formula	method	BDE at 298 K [kJ/mol]
gas-phase reaction P(SiH3)Cl2 → PCl2 + SiH3	r²SCAN-D4//PBE0-D3(BJ)	231.4